DFT results

Compound & Symmetry & System & Theory & Remark & Result \\
\hline
SiO2: α-quartz with 2 O and 2 H added, structure 2579d9 & - & - & our DFT code (PBEsol) & - & energy relative to the starting structure 0.36 eV \\
La4Pb & I4/m & (100) surface & r2SCAN+rVV10 & - & workfunction 2.74 eV \\
TlBO3(10-14) surface & R-3c, #167 & - & HSE06, with the vacuum from r2SCAN+rVV10 & - & HSE06 ionisation potential (IP) 7.91 eV; HSE06 electron affinity 5.60 eV \\
Ta2N3 & P-4m2 & - & r2SCAN meta-GGA & - & mass per unit volume 13.14 g/cm3; decomposition energy (negative if stable) 43 meV per atom; cohesive energy Ec 7.30 eV per atom; electronic DOS g(EF) 0.20 per eV per atom \\
vacancy-ordered double perovskite Rb2ZrI6 & Fm-3m, #225 & H interstitial & r2SCAN+rVV10, against HSE06's band edges & - & distance of the deepest charge transition level from the closer band edge 0.99 eV; donor energy level below the bottom of the conduction band 0.99 eV; acceptor level above the VBM 1.55 eV \\
SnS:Na ([Na] = 10^18.25 cm⁻³, growth temperature 300 °C, anion share 1) & - & - & VASP (PBEsol with hybrid band edges) & in holes, at the solubility limit & log10 of the doping limit in cm⁻³ 19.70 \\
KNaCaH4 & P4/nmm & - & r2SCAN meta-GGA & - & ΔEf -0.39 eV per atom \\
SnSe, doped with 10^18.52 cm⁻³ Na and 10^18.4 cm⁻³ Pb, grown at 300 °C with anion share 1 & - & - & our DFT code (r2SCAN) & - & log₁₀ of the valence-band hole concentration in cm⁻³ 19.38; EA − EV 0.00104 eV; log10 of the solubility limit in cm⁻³ 19.93; dopant chemical potential relative to saturation -0.249 eV \\